Within PBEsol, Li2TaNbO6 (space group R-3) (at 6 GPa) is found to have a calculated band gap E_g of 2.9 eV.
Nb5CN4 (space group R-3m) (at 5 GPa) was studied in LDA, where its density of electronic states g(E) within roughly 0.2 eV on either side of the Fermi level equals 0.414 states/eV per atom.
CsBa2PI2 (space group P-6m2) (+3.38% shear strain between [0001] and [11-20]) was studied in PBE+D3 (remark: without LO-TO splitting), where its highest Γ-point phonon frequency equals 218 cm⁻¹.
Within GFN1-xTB (tight binding), InGa2AlP4 (indium gallium aluminum phosphide) (space group Cm, monoclinic) is found to have a volume per atom of 23 Å^3/atom.
Within PBEsol, TaNb4C5 (space group C2/m) (-3% uniaxial strain along [010]) is found to have a lattice parameter a of 10.55 Å, a lattice constant b of 3.049 Å, a lattice constant c of 7.777 Å, a density ρ of 9.392 g/cm3, a mean nearest-neighbour distance of 2.202 Å and a min. C–1NN distance of 2.194 Å.
CoNiGeSi (space group Pm, monoclinic) (+2% uniaxial strain along [001], other dimensions held) was studied in rSCAN, where its calculated band gap E_g equals 0.0 eV.
Within PET-MAD-S 1.6 (machine-learned potential), WReS6 (space group P4/mmm) is found to have a C44 of 14.18 GPa.
Within PET-MAD-S 1.6 (machine-learned potential), HgCd5Se5Te (space group Cm, monoclinic) is found to have an E_form of -0.6 eV per atom.
Within PBE, an ultrathin sheet of Ga3TeS2 (+3% uniaxial strain in its plane, at right angles to a shortest lattice vector, other dimensions held) is found to have a strain energy of 5.477 meV atom⁻¹ and a uniaxial stress (tension positive) of 1.923 N/m.
An ultrathin sheet of WTe2 (tungsten telluride) (+3% biaxial strain in its plane) was studied in WC, where its ionization potential (IP) equals 4.8 eV.
ordered Sn0.25Si0.75O2 (space group C2, monoclinic) was studied in PBEsol, where its volume per atom equals 15 Å^3/atom.
Within PBE, ZrMoN2 (space group P-6m2) (at 2.5 GPa) is found to have a density of electronic states g(E) within roughly 0.2 eV on either side of the Fermi level of 0.518 states/eV per atom and an average Fermi velocity of 2.642 10⁵ m/s.
Within PBE, TaTe2 (tantalum telluride) (space group P63/mmc, hexagonal) is found to have a density of electronic states g(E) within roughly 0.2 eV on either side of the Fermi level of 0.925 states/eV per atom.
Co6Pd (space group P-3m1) (+1.5% biaxial strain in the (0001) plane) was studied in PBEsol, where its out-of-plane strain ε_⊥ for the (0001) orientation equals -0.923 %.
NbTi5C2N2 (space group C2, monoclinic) was studied in PBEsol, where its density of electronic states g(E) within roughly 0.2 eV on either side of the Fermi level equals 0.604 states/eV per atom.
InAlO3 (indium aluminum oxide) (space group C2/m, monoclinic) was studied in MACE-MPA-0+D3(BJ) (machine-learned potential), where its volume per atom equals 11 Å^3/atom.